Calculated properties

SrSi2-type BaSi2 by r²SCAN+D3(BJ) → theoretical HOMO-LUMO gap 0.166 eV
SiTe2 (C2/c), Ga substituting for Si, 1 in 12 by GGA-PBEsol → theoretical HOMO-LUMO gap 0.000 eV
Bi4Si3O12 (I-43d), point defect Ti_Bi, 1-in-8 replacement by AM05 → theoretical HOMO-LUMO gap 0.262 eV
KBaVF6 (P3m1), point defect v_F (q = 0) (site 1 of 2), simulation box of 27 atoms by PBE0 → theoretical HOMO-LUMO gap 0.873 eV, net spin magnetisation per cell 7 Bohr magnetons, maximum site-projected spin moment 2.264 Bohr magnetons
In3NP2 (Imm2), Se substituting for P, 1 in 10 by r²SCAN+SOC → theoretical HOMO-LUMO gap 0.000 eV
Ta3Al2C (P4_132) by r²SCAN → theoretical HOMO-LUMO gap 0.000 eV
Hg2Zn4SeTe5 (P3m1), point defect Sb_Zn (site 1 of 4), 1-in-12 replacement by HSE06 → theoretical HOMO-LUMO gap 0.000 eV
Sb6S2Te7 (P-1), point defect S_i (q = 0), simulation box of 30 atoms by vdW-DF-cx → theoretical HOMO-LUMO gap 0.101 eV
Zn6SSe5 (Pmm2), point defect Fe_Zn (site 3 of 4), 1-in-24 replacement by GW (G0W0 from r²SCAN) → theoretical HOMO-LUMO gap 1.139 eV
In2Ga5Sb7 (P1), point defect Te_Sb (site 5 of 7), 1-in-14 replacement by BEEF-vdW → theoretical HOMO-LUMO gap 0.000 eV
TlCr5Se8 (P-1), point defect Ni_Cr (site 1 of 3), 1-in-10 replacement by GGA-PBEsol (remark: doubtful: the moment doesn't fit the electron count, so bands are partly filled on this k-mesh) → theoretical HOMO-LUMO gap 0.000 eV
InGa2AlSb4 (Amm2), point defect V_Sb (q = 0) (next to 1 Al, 2 Ga and 1 In), simulation box of 32 atoms by GGA-PBEsol → theoretical HOMO-LUMO gap 0.000 eV
GeS2 (P4_2/nmc), point defect W_Ge, 1-in-8 replacement by r²SCAN+D3(BJ) → theoretical HOMO-LUMO gap 0.000 eV
In2Ga4PAs5 (P3m1), point defect Pb_In (next to 1 As and 3 P), Pb doping level: 25% by r²SCAN → theoretical HOMO-LUMO gap 0.000 eV
orthorhombic SiS2, point defect Rh_Si, Rh doping level: 6.25% by HSE06 → theoretical HOMO-LUMO gap 1.393 eV, net spin magnetisation per cell 1 Bohr magnetons, maximum site-projected spin moment 0.487 Bohr magnetons
Cd2HgSTe2 (I-4m2), Sb substituting for S, 1 in 5 by LDA → theoretical HOMO-LUMO gap 0.000 eV